Simulation summary

r²SCAN ΔSCF on r²SCAN+rVV10 geometries gives a surface Zn atom (bonded to 3 O, and to O of the adsorbate; 1.2 Å below the adsorbate-free surface's top heavy atom) beside the adsorbed product of the step O-Sn(OMe)3* + H2O → O-Sn(OH)(OMe)2* + MeOH (earlier: Sn(OMe)4 monomer binds at O-H and loses OMe as MeOH) on hydroxylated wurtzite ZnO(0001) (5.6 bridging OH/nm²) (at a coverage of 0.92/nm²) (remark: its lab check passed, but had no case like this; the slab has an unscreened polarization field; the product may have lower forms) a Zn 2p3/2 XPS shift due to final-state effects, measured from the substrate's own peak of 0.20 eV.